| crystal | system | functional | remark | energy relative to the bulk rock salt (Fm-3m) phase and free H2O at 0 K [meV per cation] |
|---|---|---|---|---|
| a free-standing (210) film of 16 cation layers cut from rock salt (Fm-3m) MgO | 2×1 cell, with 2 H2O taken up on each face per 39 Å² cell | r²SCAN on r²SCAN+rVV10 geometries | not checked against measurements | 37.5 |